Computed values

## chlorine incorporated in place of oxygen in an amorphous In-Ga-O network (In-to-Ga ratio of 1 to 5), O site, d(O–Ga) = 1.87, 1.89 Å and d(O–In) = 2.13 Å in the pristine structure, EF = E_CBM, chemical potentials from ½Cl₂ and ½O₂
HSE06 results
remark: a learned potential made the glass; not checked against measurements; one site in one model; includes a lasting rearrangement of the glass
formation energy of the defect in the +1 charge state: 2.35 eV
formation energy of the defect in the -1 charge state: 3.02 eV